First-principles data

At the SevenNet-0+D3(BJ) (machine-learned potential) level, t-HfO2 ((001) plane strained biaxially by +1.5%) shows a strain energy Es of 8.595 meV/atom and a half-trace of the in-plane stress tensor (compression negative) of 8.280 GPa.
According to PBE+D3, monoclinic InGaO3 (Cm, No. 8) (-3% strain applied along the [010] axis) has a strain energy Es of 7.589 meV/atom and an applied uniaxial stress (σ > 0 for tension) of -6.594 GPa.